Simulation summary

With DD-PBE0 on HSE06 geometries, we obtain for Mg_{Al}–Si_{Al} in α-Al₂O₃ (space group R3̄c, #167) (charge +1, spin 1/2, about C1 symmetry, nucleus: Al with 6 O at 1.85 to 1.95 Å, 1.94 Å from the atom with the most spin) a quadrupole coupling eQVzz/h of ²⁷Al of 4.58 MHz and a net spin on the atom (in its Voronoi cell) of -0.005 electrons.
Calculations on Hf on Al's site next to a vacancy of N in wurtzite AlN (space group P63mc) (charge -1, spin 1/2, about C1 symmetry, nucleus: Al with 4 N at 1.87 to 1.90 Å, 3.32 Å from the atom with the most spin) with PBEsol on HSE06 geometries yield a quadrupole coupling eQVzz/h of ²⁷Al of 1.77 MHz and a net spin on the atom (in its Voronoi cell) of 0.002 electrons.